First-principles data

compound  symmetry  system  observed  method  result
rhombohedral TaCu₃Se₃S  R3m  under biaxial strain of +0.5% in the (112̄0) plane  -  GGA-PBE  theoretical E_g 1.61 eV
SrPbTi2O6  Pmm2  -  Pb0.5Sr0.5TiO3 (alloy): optical gap = 3.55 eV (film)  PBE0  theoretical E_g 4.58 eV
rhombohedral Ga₂In₂P₃As  R3m  under biaxial strain of -3% in the (0001) plane  -  GFN1-xTB (tight binding)  strain energy per atom 18.09 meV/atom; avg. in-plane stress (+ = tension) -4.154 GPa
MoWTe₄  -  free-standing 2D crystal, isotropic in-plane strain of +2%  -  GGA-PBEsol  strain energy per atom 10.94 meV/atom; average in-plane stress (tensile positive) 2.391 N/m